{"compound": "ZnCo2As", "space_group": "Fm-3m", "method": "PBEsol", "density of states within about 0.2 eV of the Fermi level [states/eV per atom]": 0.468, "mean Fermi velocity [10⁵ m/s]": 4.153, "spin polarisation near the Fermi level [%]": 25.60, "largest spin moment on one atom [μB]": 0.670}
{"compound": "Ga2Ti2CeSb", "space_group": "P4mm", "system": "at 2 GPa", "method": "PBEsol", "density of states within about 0.2 eV of the Fermi level [states/eV per atom]": 1.579, "spin polarisation near the Fermi level [%]": 42.11, "largest spin moment on one atom [μB]": 0.573}
{"compound": "RuMoWTa", "space_group": "F-43m", "system": "ε_biax = +1% in the (001) plane", "method": "PBEsol", "density of states within about 0.2 eV of the Fermi level [states/eV per atom]": 0.782, "mean Fermi velocity [10⁵ m/s]": 3.848, "energy relative to the unstrained cell [meV/atom]": 4.583, "mean in-plane stress, positive in tension [GPa]": 4.825}
{"compound": "alpha-Sr2VO4", "space_group": "I4/mmm", "method": "revPBE", "density of states within about 0.2 eV of the Fermi level [states/eV per atom]": 0.332, "spin polarisation near the Fermi level [%]": 84.00, "largest spin moment on one atom [μB]": 0.798}
{"compound": "Sn2NiCu2Ag3", "space_group": "Amm2", "system": "ε_biax = -2.25% in the (010) plane", "method": "r2SCAN", "density of states within about 0.2 eV of the Fermi level [states/eV per atom]": 0.382}
{"compound": "SnAg3Cu2", "space_group": "Amm2", "system": "at 1.5 GPa", "method": "r2SCAN", "density of states within about 0.2 eV of the Fermi level [states/eV per atom]": 0.261}
{"compound": "NiAs-type molybdenum mononitride", "space_group": "P6_3/mmc", "system": "biaxially strained by +2.25% in the (10-10) plane, cell otherwise fixed", "method": "PBE", "density of states within about 0.2 eV of the Fermi level [states/eV per atom]": 0.524, "mean Fermi velocity [10⁵ m/s]": 6.386, "energy relative to the unstrained cell [meV/atom]": 26.07, "mean in-plane stress, positive in tension [GPa]": 17.74}
{"compound": "MoTi3N2", "space_group": "Imm2", "system": "[010] axis strained uniaxially by +0.75%", "method": "PBEsol", "density of states within about 0.2 eV of the Fermi level [states/eV per atom]": 0.716, "energy relative to the unstrained cell [meV/atom]": 0.656, "uniaxial stress, positive in tension [GPa]": 2.199}
{"compound": "In4NAs3", "space_group": "Pmm2", "system": "biaxially strained by +2% in the (010) plane, cell otherwise fixed", "method": "PBE", "remark": "doubtful: the average over energy may be far from the value at the Fermi level itself, and can even change the other way", "density of states within about 0.2 eV of the Fermi level [states/eV per atom]": 0.044}
{"compound": "NaAuB2Te4", "space_group": "I422", "system": "on the lattice of NaAgB2Te4", "method": "PBE+D3(BJ)", "density of states within about 0.2 eV of the Fermi level [states/eV per atom]": 0.240}
{"compound": "ZnGeN2", "space_group": "P-6m2", "method": "r2SCAN+D3(BJ)", "density of states within about 0.2 eV of the Fermi level [states/eV per atom]": 0.354, "mean Fermi velocity [10⁵ m/s]": 3.459}
{"compound": "Ni3PtGe4", "space_group": "Pm", "system": "ε_biax = -0.5% in the (100) plane", "method": "PBEsol", "density of states within about 0.2 eV of the Fermi level [states/eV per atom]": 0.348}